First-principles data

Crystal  Symmetry  Case  Theory  Remark  Result
1L MoS2 covered by amorphous HfO2  -  O atom (bonded to 2 Hf at 1.89 to 2.07 Å with an angle of 144°; 0.0 Å from the defect's centre; 2.0 Å into the amorphous HfO2 from the interface) at an O dangling bond (backed by one Hf) (charge -1; 2.0 Å into the amorphous HfO2 from the interface) in a stack  PBEsol ΔSCF on HSE06+D3(BJ) geometries  atoms' shifts narrowly missed their lab check; one small model of the interface  O 1s BE shift vs. the same atom without the defect -1.36 eV; initial-state contribution to the O 1s core-level shift relative to the same atom without the defect -0.71 eV; final-state (screening) contribution to the O 1s binding energy shift relative to the same atom in the defect-free structure -0.65 eV
gas-phase reaction Ga(OMe)3 + H2O → Ga(OH)(OMe)2 + MeOH  -  -  r2SCAN-D4//PBE0-D3(BJ)  not checked against measurements  reaction enthalpy at 298 K -3.0 kJ/mol
reaction IrCp(CO)2* → Ir(cyclo[CCHCHCHCH])(CO)2* + H* on Ir(211)  -  -  optB88-vdW//rev-vdW-DF2  the same calculation in rev-vdW-DF2 missed its lab check; it probably has a faster way to split  transition-state energy referenced to the vapour-phase reactant -4.03 eV
HCOOH(a) → HCOO(a) + H(a) on the Mo(321) facet  -  -  harmonic transition-state theory on optB88-vdW//rev-vdW-DF2  the same calculation in rev-vdW-DF2 missed its lab check on barriers  log10 of the forward rate constant in s⁻¹ at 200 °C 7.3; log10 of the forward rate constant in s⁻¹ at 300 °C 8.2; log10 of the forward rate constant in s⁻¹ at 400 °C 8.9; base-10 logarithm of the per-site reverse rate constant in s⁻¹ at 300 °C and unit coverages -5.9; log10 of the probability of reaction per surface impingement from the gas at 300 °C 0.0
diamond cubic Si  Fd-3m  interstitial Nb, in its lowest form at each charge  DFT (r2SCAN)  -  defect relaxation volume in charge state +2 at E_F = E_VBM 12.2 Å^3; relaxation volume for q = +2, E_F at the CBM 6.6 Å^3; rate of change of the formation energy with equibiaxial tensile strain in (001), charge +2, Fermi level at the top of the valence band -94 meV/%; strain derivative of the defect formation energy under uniaxial tension along [110], charge state +2, Fermi level at the VBM -44 meV/%
antiparallel BL ZrSe2 in the AbC AcB → AbC BaC sliding transition  -  ε_xx = ε_yy = +4%, atomic planes listed from the bottom, A/B/C for anions and a/b/c for cations  DFT (LDA)  not checked against measurements  lattice constant (fixed at the monolayer value under this strain) 3.858 angstrom; change in the electrostatic potential rise from the vacuum below to the vacuum above -126.6 mV; reversible 2D polarisation P_⊥ (half the absolute change in perpendicular dipole moment per unit area) 0.561 pC/m; sliding energy barrier 12.95 meV per unit cell; interlayer sliding barrier per unit area 1.005 meV/Å^2; peak interlayer shear stress τ_max 229 MPa
splitting of Si2H6(ads) into 2 SiH3(ads) fragments over Si-terminated tetragonal WSi2 (112)  -  -  harmonic transition-state theory on optB88-vdW//rev-vdW-DF2  the same calculation in rev-vdW-DF2 missed its lab check on barriers  log10 of the forward rate constant in s⁻¹ at 200 °C 5.3; log10 of the forward rate constant in s⁻¹ at 300 °C 6.5; log10 of the forward rate constant in s⁻¹ at 400 °C 7.3; base-10 logarithm of the per-site reverse rate constant in s⁻¹ at 300 °C and unit coverages -5.3; log10 of the probability of reaction per surface impingement from the gas at 300 °C -4.9
isolated slab of 6 cation layers cleaved from bulk rutile TiO2 (P42/mnm) along the (101) plane  -  2×1 supercell, 1 NH3 adsorbed on each surface per 50 Å² cell  r2SCAN+rVV10  not checked against measurements  mean cation Bader charge Q_B in cation layer 1 from the surface, averaged over the upper and lower faces 2.29 e; mean cation Bader charge Q_B in cation layer 2 from the surface, averaged over the upper and lower faces 2.35 e; mean cation Bader charge Q_B in cation layer 3 from the surface, averaged over the upper and lower faces 2.36 e
low-density non-crystalline InGaZnO4 (mass density 4.75 g/cm³)  -  In atom (bonded to 5 O; 3.90 Å from the defect) at interstitial H (charge -1; as H on metal; nearest metals Ga at 1.7 Å, In at 2.0 Å, In at 2.4 Å, In at 3.2 Å and Ga at 3.4 Å)  DFT (r2SCAN)  such values missed their lab check, which had only other elements; a learned potential made the glass; usually not the lowest form at this charge  ¹¹⁵In quadrupolar coupling constant C_Q -181 MHz; η_Q 0.87
amorphous SiBCN with 8% H (modelled as Si28B24N54C8H10)  -  reaction Si-N + H2 → Si-H + H-N of one molecule with one Si-N bond, mean over 3 typical bonds  r2SCAN+rVV10  barely checked against measurements; the glass is a bond-switching model; this glass's gap and easiest reactions may be those of defects; probably about 0.2 eV too low, to judge by coupled cluster on molecules; many such bonds gave no path; at some sites the attacked bond doesn't fully break  reaction barrier measured from the free molecule and the empty glass 2.63 eV; energy barrier relative to the most stable pre-reaction complex at the bond 2.43 eV
Σ7 (21-30)[0001] symmetric tilt grain boundary in hcp Ti  -  -  DFT (r2SCAN)  this method missed its lab check; a lower structure may exist; may depend on the cell's size  grain boundary energy per unit area 0.486 J/m^2; excess volume per unit area -0.04 angstrom
adlayer of NO on the Si termination of TaSi2(10-12)  -  slab area 1.53 × 10⁻¹⁴ cm² per cell  optB88-vdW//rev-vdW-DF2  not checked against measurements; the surface itself rearranges; at best metastable in rev-vdW-DF2; lies above a mixture of thinner and denser layers in rev-vdW-DF2  coverage-averaged adsorption energy at 8.5/nm², per adsorbate, negative when stable -1.99 eV